{"compound": "VIrCoGa", "space_group": "F-43m", "method": "SevenNet-l3i5 (machine-learned potential)", "average volume per atom [Å3/atom]": 13}
{"compound": "IrCo2PtAl4", "space_group": "R-3m", "method": "MS-B86bl", "magnetic moment per atom [μB per atom]": 0.2}